First-principles data

SiC (P6₃mc), hafnium substituting for silicon at a double Shockley-type stacking fault on (0001), (6,2) in Zhdanov notation,, 4H polytype, Zhdanov notation read towards the Si face, charge state 0 by PBEsol on rescaled r2SCAN geometries (VASP) (remark: not checked against measurements) → E_seg (site nearest the SF plane vs. bulk k site, negative = bound) 0.156 eV, minimum segregation energy over sites near the fault (with respect to the cubic site in the bulk, negative for attraction) 0.152 eV